DFT (LDA) run on Cs4RhCuC4 (space group P-3m1), (11-20) surface, 8.4 Å film finished: VBM depth below vacuum = 1.7 eV